{"formula": "CuAl", "sg": "Pnma", "xc": "HSE06", "lowest ω_opt(Γ) (< 0 if imaginary) [cm^-1]": 55.56}